Calculated properties

Sc₃UCo₆Ge₂ (space group No. 156), ε_biax = +3% in the (0001) plane, all other strains zero
functional: HSE06
calculated E_g: 0.0 eV

NaRuS₂ (space group No. 164)
functional: PBEsol+DMFT
largest screened d-shell local moment in the paramagnetic phase: 0.492 μB
highest instantaneous on-site magnetic moment of the d electrons: 1.478 μB
quasiparticle mass renormalization: 1.520

ScBiSe₃ (space group No. 2), at the lattice parameters of ScBiS₃
functional: PBEsol
calculated E_g: 0.7 eV

AgI₃ (space group No. 166)
functional: PBEsol
V/N: 38 A^3/atom

NbWMoSe₆ (space group No. 8), at 3 gigapascals
functional: mBEEF
calculated E_g: 0.0 eV

Lu3CoO (space group R-3c)
functional: PBEsol+DMFT
largest screened d-shell local moment in the paramagnetic phase: 0.161 μB
highest instantaneous on-site magnetic moment of the d electrons: 1.443 μB
quasiparticle mass renormalization: 1.131

Co₂Pt₂Ni (space group No. 44), ε_biax = -2.25% in the (001) plane, all other strains zero
functional: PBEsol
remark: doubtful
strain energy: 24.02 meV/atom

ordered Ca₂Sn₀.₅Si₀.₅O₄ (space group No. 65), at the lattice parameters of Ca₄SiGeO₈
functional: HSE06
remark: doubtful: two programs disagree under PBEsol
calculated E_g: 6.1 eV

D022 TaPd₃ (space group No. 139)
functional: LDA
DOS near E_F (about ±0.2 eV): 0.364 states/eV per atom
average electron speed at the Fermi level: 5.240 10⁵ m/s

rutile (titanium dioxide)
functional: PBEsol
ΔH_f: -3.1 eV per atom
experiment: formation enthalpy = -945 kJ/mol (rutile, 298 K)

Sc₂Bi₂Sb₂Te₉ (space group No. 8), at 4 gigapascals
functional: rev-vdW-DF2
V/N: 30 A^3/atom

KAlTe₂ (space group No. 15)
functional: HSE06
K_0: 12 GPa